First-principles data

- amorphous indium gallium zinc oxide with an atomic ratio of In:Ga:Zn = 10:1:1, O atom (bonded to 3 In at 2.10 to 2.13 Å), pristine structure from quench run 4: r2SCAN (remark: such values missed their lab check; a learned potential made the glass) ¹⁷O quadrupolar coupling constant C_Q 3.34 MHz, electric field gradient asymmetry parameter 0.75
- H-terminated Si0.5Ge0.5(001)-(2×1) apart from the reaction site, pseudomorphically strained to Si (−2.0%), reaction SiHCl3(g) → SiHCl2* + Cl* (dissociative adsorption; SiHCl2 goes to the Ge atom and Cl to the Si atom) at the two atoms of one dimer (bare Si and bare Ge), surface cell area 2.36 nm²: transition-state theory on rev-vdW-DF2//r²SCAN+rVV10 (remark: r2SCAN+rVV10 missed its lab check on barriers; a barrierless path may exist; one random arrangement of the alloy) log10 of the rate constant in s⁻¹ from the adsorbed state at 800 °C 10.0, log10 of the rate constant in s⁻¹ from the adsorbed state at 1000 °C 10.3
- gaseous HfCl4(NMe3), name: tetrachloro(trimethylamine)hafnium: ωB97M-V//ωB97X-D3(BJ) (remark: not checked against measurements) vertical ionization potential 10.73 eV, IP_ad (cation is a complex of weakly interacting fragments) 8.53 eV, vertical electron affinity 0.34 eV, adiabatic EA 0.69 eV, anion vertical detachment energy 1.45 eV
- MoO2Br + HBr abstraction channel of the gas-phase H + MoO2Br2 reaction: ωB97X-D3(BJ) partial atomic charge (Hirshfeld) on Mo in product 1 0.83 e, d(H–Br) of the new bond in the second product 1.42 Å, H-Br Mayer BO (bond formed, product 2) 0.99
- the gas-phase dissociative ionization e⁻ + BF2Cl → BFCl + F⁺ + 2 e⁻: ωB97M-V//ωB97X-D3(BJ) (remark: not checked against measurements) Eth (thermochemical, 0 K) 24.71 eV
- Al(CH3CH(CH3)O)I fragment adsorbed on the aluminum-terminated (110) surface of Al3Ti: rev-vdW-DF2 Al–I bond length in the adsorbate 2.57 Å
- one Ti atom adsorbed on the (0001) face of Ru whose fcc hollows are saturated with H: rev-vdW-DF2 (remark: the same calculation in r2SCAN+rVV10 missed its lab check on metal adatoms) Ead, free-atom reference (negative for exothermic adsorption) -5.385 eV
- polar orthorhombic (Pca21) Hf0.5Zr0.5O2 with Mg on 3.12% of the cation sites and compensating vacancies on 1.56% of the O sites, (111) film at -3% biaxial strain, one quasi-random Zr16Hf15MgO63 cell, uniform polarization reversal with the polar and spacer layers swapping roles: HSE06 on r²SCAN+rVV10 geometries calculated electronic band gap (at the transition state) 5.4 eV
- gas-phase reaction LuMe3 → LuMe2 + Me: r²SCAN-D4//PBE0-D3(BJ) (remark: not checked against measurements) BDE_298 257.7 kJ mol⁻¹
- interstitial O2 in amorphous In-Zn-O (In:Zn = 1:2), charge -2, as a peroxide ion, with O bonded to In at 2.21 Å, In at 2.27 Å, Zn at 2.45 Å, and O bonded to Zn at 2.10 Å, In at 2.30 Å, In at 2.34 Å: r2SCAN (remark: a learned potential made the glass) oxygen–oxygen bond length 1.475 Å, harmonic frequency of the defect's highest localized mode with the host clamped 882 cm⁻¹, mean q_Bader of that O -0.71 e
- gaseous Co(allyl)(CO)2, name: (allyl)dicarbonylcobalt: ωB97M-V//ωB97X-D3(BJ) (remark: not checked against measurements; the double hybrid and the other functionals disagree) vertical ionization potential 6.86 eV, adiabatic ionization potential 6.57 eV, adiabatic EA 0.80 eV
- Pca2₁ Hf0.5Zr0.5O2 with 6.25% Y on cation sites, compensated by vacancies on 1.56% of O sites, (111) film, -1% biaxial strain, Hf15Zr15Y2O63 SQS cell, single domain, axis 1 = long axis, axis 3 ∥ P (fluorite reference): r2SCAN (remark: not checked against measurements) piezoelectric constant e33 -1.31 C/m2, piezoelectric constant e31 -1.21 C/m2, piezoelectric constant e32 -1.51 C/m2, piezoelectric constant e15 -0.17 C/m2, piezoelectric constant e24 0.68 C/m2
- gas-phase ion-pair formation e⁻ + Zr(OiPr) → Zr⁺ + OiPr⁻ + e⁻: r²SCAN-D4//ωB97X-D3(BJ) (remark: not checked against measurements; an atom's spin-orbit lowering may be too small) Eth (thermochemical, 0 K) 9.49 eV
- rutile-type TiO2 with 1 Si substituted for Ti per 8 formula units, (110) film clamped to the lattice of SnO2, space group P1, the ideal rutile cell's axes a ≤ b, single domain at 0 K and fixed strain: LDA (remark: the same calculation in r2SCAN+rVV10 missed its lab check; for one orientation of the dopants; the cell is polar, so this may be a frozen ferroelectric's response; r2SCAN+rVV10 missed a lab check of how strain shifts anatase's soft mode; undoped rutile TiO2 comes out much too soft) through-thickness polarization induced by a 1 MV/cm field (polarity with the stronger response) 3.01 μC/cm2, stored energy density at an out-of-plane field of 1 MV/cm in the softer direction 1.50 J/cm³
- clean (111) surface of copper, HfCl4 adsorbed on a full inhibitor layer of 2,2,6,6-tetramethyl-3,5-heptanedione (enol) (bound by Hthd → C11H19O2* + ½ H2; 1.3 per nm²), less one molecule per cell,, 1.48 nm² periodic slab, gas held at 10 Pa: transition-state theory on r²SCAN+rVV10 (remark: not checked against measurements; with estimated vibrations) log10 θ_mol,eq (fractional, non-reactive) at 250 °C 0.0
- gaseous Ru(EtCp), name: (ethylcyclopentadienyl)ruthenium: ωB97X-D3(BJ) ZPE correction 3.801 eV